diamond-cubic germanium, B(Ge)-S(Ge) pair, at the measured lattice, charge 0, spin 1/2, about Cs symmetry, nucleus: Ge with 4 Ge at 2.44 to 2.45 Å, 6.1 Å from the atom with the most spin
functional: DFT-HSE06
remark: the isotropic part lacks core polarization
isotropic ⁷³Ge hyperfine coupling a: -12.0 MHz
axial ⁷³Ge hyperfine coupling b (A∥ = a + 2b): -1.29 MHz